Calculated properties

## Ag3AsSe4 (space group Pmn21, #31)
G₀W₀@r²SCAN, before the exciton results
theoretical QP gap E_g (G₀W₀, no e–h interaction): 0.84 eV

## Ca4MgO5 (space group C2/m, #12)
r²SCAN results
net magnetic moment μ: 0.00 Bohr magnetons per atom